Calculated properties

Formula	System	Functional	Remark	Principal ⁶⁷Zn hyperfine value (smallest in size) [MHz]	Principal ⁶⁷Zn hyperfine value (middle in size) [MHz]	Principal ⁶⁷Zn hyperfine value (largest in size) [MHz]
B4 zinc oxide	defect pair of an Ag-for-Zn substitution and an Al-for-Zn substitution, charge +1, spin 1/2, about C1 symmetry, nucleus: Zn with 4 O at 1.96 to 1.99 Å, 3.36 Å from the atom with the most spin	HSE	the isotropic part lacks core polarization	-4.90	-6.87	-7.57